## pristine monoclinic HfO2(-111), surface Hf atom (bonded to 5 O, and to F of the adsorbate; 1.1 Å below the adsorbate-free surface's top heavy atom) beside reacted F2 (split into 2 × F (on Hf)), θ = 0.76 nm⁻²
HSE06 ΔSCF on r2SCAN+rVV10 geometries results
remark: its lab check passed, but had no case like this; its calibration, in a metal, may not carry over; other products may be lower; less sure for a transition metal in a compound
Hf 4f7/2 BE (vs. E_vac of the adsorbate-free surface, one-point calibration to experiment): 21.79 eV